Pt (Fm-3m), bound vacancy–phosphorus pair, P next to 8 Pt by DFT-r2SCAN (remark: not checked against measurements; run without spin, though r2SCAN would give the crystal moments) => E_b of interstitial P to the vacancy (no ZPE, E_b > 0 for attraction) 1.08 eV, ZPE-corrected binding energy of interstitial phosphorus to the vacancy (positive for attraction) 1.12 eV